Calculated properties

Within PET-OMat-S (machine-learned potential), Cu2ZnCdGa2S6 [P1] is found to have a heat of formation of -0.6 eV/atom.

A neutral Vac_Pd center in MnPd₂O₆ [P3̄1m, no. 162] (27-atom cell) was studied in optB86b-vdW+U, where its total spin moment m_s of the cell equals 4.999 μB and its maximum site-projected spin moment equals 2.795 μB.

The (110) surface of Y2CuO4 [Cmce] (9.8 Å film) was studied in SevenNet-l3i5 (machine-learned potential), where its specific surface energy equals 1.4 J/m2.

Na₃Ba₃AsSb₂ [P6̄2m, no. 189] was studied in PET-OMat-S (machine-learned potential), where its G_VRH equals 17.24 GPa, its modulus of elasticity (Hill average) equals 42.56 GPa, its C11 equals 45.59 GPa, its C12 equals 14.93 GPa, its C13 equals 17.21 GPa and its C33 equals 51.36 GPa.

The (010) face of AgCu₆ [Immm, no. 71] (5.2 Å film) was studied in PBEsol, where its workfunction equals 4.6 eV.

Within r²SCAN+SOC, a neutral W vacancy in WPt6Zn [P4/mmm] (32-atom cell) is found to have a DOS within ~0.4 eV of E_F of 0.580 states/eV per atom.

NaGe₆ [Cmcm, no. 63] was studied in PBEsol, where its heat of formation equals 0.0 eV/atom.

Within HSE06, the (101) surface of Ag9Cu [P4/mmm] (11.3 Å film) is found to have a workfunction of 4.0 eV.

Within PBEsol, a Lu_Pt center in Cr3Si-type Nb₃Pt (1 in 8) is found to have a substitution energy E_sub of 2.8 eV.

Within HSE06, the (100) surface of V7Ge [I4/mmm] (6.3 Å film) is found to have a DOS within ~0.2 eV of E_F of 1.016 states/eV per atom.

Rh₂Pt₃ [I4/mmm, no. 139] was studied in HSE06, where its DOS within ~0.4 eV of E_F equals 1.159 states/eV per atom.

Within HSE06, Y₄CTe₂ [P1̄, no. 2] is found to have a DOS within ~0.4 eV of E_F of 0.452 states/eV per atom.

A neutral Ni_Ga center (site 3 of 3) in Ca₂Ni₃CuGa₄ [P4̄m2, no. 115] (30-atom cell) was studied in r²SCAN+rVV10, where its DOS within ~0.4 eV of E_F equals 0.522 states/eV per atom.

Ag substituting for Pd (site 2 of 3) in PtPd5 [P-6m2] (1 in 45) was studied in PBEsol, where its substitution energy E_sub equals 0.0 eV.

A neutral Vac_Co center (next to 11 Co and 1 Pd) in Co₈Pd [I4/mmm, no. 139] (27-atom cell) was studied in PBEsol+DMFT, where its largest paramagnetic-state d-shell local moment at long times equals 1.199 μB and its maximum equal-time d-shell moment equals 1.748 μB.

Bi4Se4I3Cl [Pm] was studied in r2SCAN, where its heat of formation equals -0.6 eV/atom.

A neutral Al_Ni center in Ti₂PtNiCu₂Al₂ [P4̄m2, no. 115] (32-atom cell) was studied in r2SCAN, where its average outward displacement of the defect's nearest neighbors equals 0.109 Å and its maximum atomic displacement in the host lattice equals 0.127 Å.

Within PBEsol+DMFT, As substituting for P (site 1 of 3) in Y2Co12P7 [P-6] (1 in 14) is found to have a largest paramagnetic-state d-shell local moment at long times of 0.372 μB and a maximum equal-time d-shell moment of 1.448 μB.

Within HSE06, the (001) surface of Ir2In5 [C2/c] (11.4 Å film) (remark: doubtful: it includes the strain energy of another functional's geometry) is found to have a specific surface energy of 1.2 J/m2.

Within MACE-MPA-0+D3(BJ) (machine-learned potential), a Ge_Si center in TiIrCoSi [F4̄3m, no. 216] (1 in 8) (remark: not the ground state) is found to have a substitution energy E_sub of 0.7 eV.

A Cd_Cu center (site 1 of 3) in La₂AuCu₄Sn₃ [C222, no. 21] (1 in 12) was studied in r2SCAN, where its substitution energy E_sub equals 0.2 eV.

Within MACE-MPA-0 (machine-learned potential), scandium sesquiselenide [Fddd, no. 70] is found to have a heat of formation of -1.7 eV/atom.

Within HSE06, the (110) face of MgPdAuZn [F4̄3m, no. 216] (8.8 Å film) is found to have a DOS within ~0.2 eV of E_F of 0.300 states/eV per atom.

Within rev-vdW-DF2, the (100) face of tetraberyllium boride [P4/nmm, no. 129] (6.7 Å film) is found to have a DOS within ~0.2 eV of E_F of 0.188 states/eV per atom.

Within PBEsol, Sr4Mg2Bi3P [Cm] is found to have a directionally averaged hole effective mass (harmonic mean) of 0.188 m₀, a G_VRH of 19.22 GPa, a modulus of elasticity (Hill average) of 48.66 GPa, a highest Γ-point phonon frequency of the simulation cell of 250.9 1/cm, an energy of mixing ΔE_mix (reference states: Sr₂MgBi₂ and Sr₂MgP₂, both in space group Cmc21) of 18.14 meV atom⁻¹ and a ν_VRH of 0.266.

Zr₂Pt₂AlBi [I4̄2d, no. 122] was studied in PET-OMat-S+D3(BJ) (machine-learned potential), where its C44 equals 67.50 GPa, its ν_VRH equals 0.301, its aggregate compressional wave velocity V_P equals 4.610 km s⁻¹, its polycrystalline transverse sound velocity equals 2.459 km s⁻¹ and its θ_D^el equals 296.3 K.

Within MACE-MPA-0 (machine-learned potential), In₄Al₂B₂Sb₇As [Imm2, no. 44] is found to have a G_VRH of 15.96 GPa, a modulus of elasticity (Hill average) of 43.10 GPa, a highest Γ-point phonon frequency of the simulation cell of 403.8 1/cm, an energy of mixing ΔE_mix (reference states: In₂AlBAs₄ and In₂AlBSb₄, both in space group Amm2) of 36.00 meV atom⁻¹, a ν_VRH of 0.350 and an empirical Vickers hardness estimate of 2.409 GPa.

Within HSE06, Lu substituting for Ca in CaAuBi [F-43m] (1 in 8) is found to have a DOS within ~0.4 eV of E_F of 0.188 states/eV per atom.

The (11-20) surface of TlAsTe2 [R3m] (4.2 Å film) was studied in HSE03, where its E_vac − E_CBM equals 3.6 eV.

Ca₃NiIn₃Ge₂ [P6̄2m, no. 189] was studied in PET-OMat-S (machine-learned potential), where its wavenumber of the lowest-lying optical phonon at the Brillouin zone centre (negative if imaginary) equals 75.46 1/cm.

The (101̄1) face of KRuO₃ [R3̄m, no. 166] (8.9 Å film) was studied in AM05, where its workfunction equals 2.8 eV.

Within PBEsol, the (100) face of La₃Ni₂N₃P₂ [I4/mmm, no. 139] (7.5 Å film) is found to have a workfunction of 2.9 eV.